Computed values

InSb2Te4, sheet, bilayer, 180° twist, Te above subsurface Te; optPBE-vdW (remark: doubtful); mean density of states in a window of roughly ±0.2 eV centred on EF 0.546 states/eV per atom